Task: estimate the r²SCAN+rVV10//rev-vdW-DF2 result for Mo(110) slab with a CH3 adsorbate layer (slab cell with a surface area of 1.12 nm²) (remark: a forced packing, past saturation).
Answer: mean adsorption energy per adsorbate at 11.6 per nm² (negative values mean binding) -1.70 eV